DFT results

Sr3WN4 (Pmn21), Nb on W's site, in the growth that favours it most | r2SCAN with HSE06 band edges | formation energy with the Fermi level at midgap: 0.80 eV
rhombohedral Zr3NbFe8 (R3m) | r2SCAN + SOC | magnetocrystalline anisotropy constant: 0.022 MJ/m³ | magnetocrystalline energy: 0.0030 meV per magnetic atom
LiPb(11-20) on rhombohedral GeTe(11-20) | r2SCAN+rVV10 with HSE06 band edges (remark: this method failed a lab check: a barrier's change between two metals on one substrate) | Φ_Bp: 0.21 eV
L12 TiIr3 (Pm-3m) | r2SCAN | main component V_zz of the EFG tensor at Ir: -3.56 ×10²¹ V/m² | Ir quadrupolar asymmetry parameter η_Q: 0.00 | magnitude of the Ir quadrupole coupling constant: 70.2 MHz | highest zero-field quadrupole resonance frequency of the Ir nuclei: 35.1 MHz
monoclinic Sc4CoAu (C2/c), Au-197 Moessbauer spectrometry | r2SCAN | quadrupole splitting ΔE_Q of Au: -2.19 mm/s | main component V_zz of the EFG tensor at Au: -20.4 ×10²¹ V/m² | Au quadrupolar asymmetry parameter η_Q: 0.30
tetragonal BaAu2O2 (I4_1/amd) | r2SCAN | main component V_zz of the EFG tensor at Au: -39.1 ×10²¹ V/m² | Au quadrupolar asymmetry parameter η_Q: 0.84
orthorhombic Ca2Au2Zn (Immm), Au-197 Moessbauer spectrometry | r2SCAN | quadrupole splitting ΔE_Q of Au: 2.67 mm/s | main component V_zz of the EFG tensor at Au: 24.6 ×10²¹ V/m² | Au quadrupolar asymmetry parameter η_Q: 0.37
orthorhombic CuRhSnS4 (Imma) | HSE06 + SOC | 900 K conductivity-to-relaxation-time ratio (undoped): 0.00073 ×10¹⁸ per Ω m s
cubic LaMn3Ga4O12 (Im-3), T/K = 300 | r2SCAN+U | cubic anharmonic force as a percentage of the harmonic force at classical thermal displacements: 13 | percentage contribution of four-phonon processes to the scattering of heat-carrying phonons: 5 | Wigner coherence term as a percentage of total κ_L: 6
orthorhombic Ti7Sn3O20 (Cmmm) | r2SCAN + SOC | carrier concentration n = p in the undoped material at 900 K: 3.9e+14 per cm³
monoclinic Cs3AuHCl (P2_1/m) | r2SCAN+rVV10 | main component V_zz of the EFG tensor at Au: 0.65 ×10²¹ V/m² | Au quadrupolar asymmetry parameter η_Q: 0.89 | magnitude of the Au quadrupole coupling constant: 8.65 MHz | highest zero-field quadrupole resonance frequency of the Au nuclei: 4.86 MHz
Sr3IrCu (Pmmn) | r2SCAN | main component V_zz of the EFG tensor at Ir: 10.2 ×10²¹ V/m² | Ir quadrupolar asymmetry parameter η_Q: 0.33 | magnitude of the Ir quadrupole coupling constant: 202 MHz | highest zero-field quadrupole resonance frequency of the Ir nuclei: 103 MHz